Computed values

| formula | case | method | remark | segregation energy relative to a substitutional site in bulk Cu (negative = favorable segregation) [eV] |
|---|---|---|---|---|
| Ag solute atom at the Σ3 (112) symmetric tilt grain boundary about [11̄0] in fcc Cu | X_Cu substitutional at the GB, distance to GB plane 1.1 Å, one X atom per 0.63 nm² | r²SCAN | this method missed its lab check | -0.02 |